Compound; Symmetry; Method; Result
K₂CaMg₅Si₈O₂₂(OH)₂; C2; r²SCAN; "minimum hydrogen–oxygen bond distance d_min 0.96 angstrom; minimum silicon–oxygen bond distance d_min 1.57 angstrom; minimum magnesium–oxygen bond distance d_min 2.02 angstrom; minimum calcium–oxygen bond distance d_min 2.38 angstrom; minimum potassium–oxygen bond distance d_min 2.60 angstrom"
Ba2Pt3NbO12; C2; r²SCAN; "minimum niobium–oxygen bond distance d_min 1.89 angstrom; minimum platinum–oxygen bond distance d_min 1.92 angstrom; minimum barium–oxygen bond distance d_min 2.66 angstrom"
Ba₃SnAs₃; Pnma; r2SCAN+rVV10; "minimum tin–arsenic bond distance d_min 2.69 angstrom; minimum barium–arsenic bond distance d_min 3.20 angstrom"
La₂Pd₂Pt₄P; I4/mmm; r²SCAN; "minimum platinum–phosphorus bond distance d_min 2.35 angstrom; minimum palladium–phosphorus bond distance d_min 2.38 angstrom; minimum lanthanum–platinum bond distance d_min 3.10 angstrom"
C₁₃H₁₃NO; P-1; r2SCAN+rVV10; "minimum hydrogen–oxygen bond distance d_min 1.01 angstrom; minimum hydrogen–nitrogen bond distance d_min 1.02 angstrom; minimum carbon–hydrogen bond distance d_min 1.08 angstrom; minimum carbon–oxygen bond distance d_min 1.36 angstrom; first-neighbor distance r(C–C) 1.39 angstrom"
C₁₀H₁₀BrNS; P-1; r2SCAN+rVV10; "minimum carbon–hydrogen bond distance d_min 1.08 angstrom; minimum carbon–nitrogen bond distance d_min 1.32 angstrom; first-neighbor distance r(C–C) 1.33 angstrom; minimum carbon–sulfur bond distance d_min 1.69 angstrom; minimum hydrogen–bromine bond distance d_min 2.60 angstrom"
Na₃Ac₂NpTe₆; C2/m; r2SCAN+rVV10; "minimum neptunium–tellurium bond distance d_min 3.19 angstrom; minimum sodium–tellurium bond distance d_min 3.23 angstrom; minimum actinium–tellurium bond distance d_min 3.30 angstrom"
TiWB₄; Immm; r²SCAN; "first-neighbor distance r(B–B) 1.75 angstrom; minimum titanium–boron bond distance d_min 2.36 angstrom; minimum tungsten–boron bond distance d_min 2.37 angstrom"
C₁₄H₈Br₂F₂O₂; P2₁/c; r2SCAN+rVV10; "minimum carbon–hydrogen bond distance d_min 1.08 angstrom; first-neighbor distance r(C–C) 1.33 angstrom; minimum carbon–oxygen bond distance d_min 1.33 angstrom; minimum carbon–fluorine bond distance d_min 1.35 angstrom; minimum carbon–bromine bond distance d_min 1.90 angstrom"
NaAmS₂; R-3m; r²SCAN; "minimum americium–sulfur bond distance d_min 2.80 angstrom; minimum sodium–sulfur bond distance d_min 2.95 angstrom"
CsNa2MoF6; P21/c; r2SCAN+U; "minimum molybdenum–fluorine bond distance d_min 2.05 angstrom; minimum sodium–fluorine bond distance d_min 2.21 angstrom; minimum cesium–fluorine bond distance d_min 2.80 angstrom"
V8Ga41; R-3; r²SCAN; "minimum vanadium–gallium bond distance d_min 2.50 angstrom; first-neighbor distance r(Ga–Ga) 2.69 angstrom"
Rb₃AgTe₂; R-3c; r2SCAN+rVV10; "minimum silver–tellurium bond distance d_min 2.62 angstrom; minimum rubidium–tellurium bond distance d_min 3.63 angstrom"
Cs₃H₂I; P-3m1; r2SCAN+rVV10; "minimum cesium–hydrogen bond distance d_min 3.22 angstrom; minimum cesium–iodine bond distance d_min 3.75 angstrom"
YRhAg₂; P4/mmm; r²SCAN; "first-neighbor distance r(Ag–Ag) 2.83 angstrom; minimum yttrium–rhodium bond distance d_min 2.83 angstrom"
Sr₂CePaN₄; P2/m; r²SCAN; "minimum protactinium–nitrogen bond distance d_min 2.29 angstrom; minimum cerium–nitrogen bond distance d_min 2.50 angstrom; minimum strontium–nitrogen bond distance d_min 2.68 angstrom"
Rb₄NiAs₂; R-3m; r2SCAN+rVV10; "minimum nickel–arsenic bond distance d_min 2.21 angstrom; minimum rubidium–nickel bond distance d_min 3.51 angstrom; minimum rubidium–arsenic bond distance d_min 3.52 angstrom"
C5H8BrCuF2NO2; P21/m; r2SCAN+rVV10; "minimum hydrogen–oxygen bond distance d_min 0.98 angstrom; minimum hydrogen–carbon bond distance d_min 1.08 angstrom; minimum nitrogen–carbon bond distance d_min 1.34 angstrom; first-neighbor distance r(C–C) 1.38 angstrom; minimum hydrogen–fluorine bond distance d_min 1.67 angstrom; minimum copper–fluorine bond distance d_min 1.88 angstrom"
Ba2Au3Ga; Fmmm; r²SCAN; "minimum gold–gallium bond distance d_min 2.58 angstrom; minimum barium–gold bond distance d_min 3.45 angstrom"
La₂₁Mn₈C₁₂Bi₇; Fm-3m; r²SCAN; "minimum manganese–carbon bond distance d_min 2.00 angstrom; minimum lanthanum–carbon bond distance d_min 2.56 angstrom; minimum lanthanum–bismuth bond distance d_min 3.46 angstrom"
LaBiIn₂Te₄; P2/m; r2SCAN+rVV10; "minimum bismuth–tellurium bond distance d_min 3.19 angstrom; minimum lanthanum–tellurium bond distance d_min 3.21 angstrom; minimum indium–tellurium bond distance d_min 3.32 angstrom"
Ca₃Ir₂As₃; Cmcm; r²SCAN; "minimum iridium–arsenic bond distance d_min 2.44 angstrom; minimum calcium–arsenic bond distance d_min 3.01 angstrom"
Ba₃Sr₃In₂Ga; P-62m; r²SCAN; "minimum barium–gallium bond distance d_min 3.39 angstrom; minimum barium–indium bond distance d_min 3.62 angstrom; minimum strontium–indium bond distance d_min 3.76 angstrom"
BaMgGeS₄; Fdd2; r2SCAN+rVV10; "minimum germanium–sulfur bond distance d_min 2.20 angstrom; minimum magnesium–sulfur bond distance d_min 2.40 angstrom; minimum barium–sulfur bond distance d_min 3.20 angstrom"